Q: What does DFT-PBE give for an Al-on-Cd substitution (site 4 of 4) in Cd4Zn2Se3Te3 [#8] (8.33% Al doping)?
A: The a is 16.33 Å, the cell length b is 4.431 Å, the unit cell dimension c is 10.53 Å, the mean distance between the dopant and its 4 nearest neighbours is 2.534 Å and the relative change in volume per atom is -0.273 %.

Q: What does DFT-r2SCAN give for the β-manganese monoboride (0 0 1) surface (8.1 Å thick film) (remark: doubtful: it includes the strain energy of another functional's geometry)?
A: The surface energy γ is 3.5 J m-2.